## CoRuScSi in F$\bar{4}$3m
r²SCAN results
electrons per atom (filled shells, Si 3p): 2.9
band centre from the Fermi level (filled shells, Si 3p): -4.51 eV

## Mg$_{4}$O$_{9}$V$_{2}$ in P$\bar{3}$c1
HSE results
calculated least direct gap: 3.57 eV
calculated band gap with spin-orbit coupling: 3.49 eV

## Rb2BaPuO5 in Immm
r²SCAN results
energy above hull: 17 meV/atom
cohesive energy: 4.87 eV/atom
density: 6.07 g/cm³
formation energy with spin-orbit coupling: -2.596 eV/atom

## MgAu2ZnGa in P3m1
r²SCAN results
unscreened plasma energy of free electrons: 6.24 eV
lowest plasmon: 10.91 eV
plasmonic quality −ε1/ε2 at 633 nm: 0.12
sunlight absorbed by an opaque piece: 38 %
daylight through a 10 nm film: 20 %
width of hyperbolic range: 0.00 eV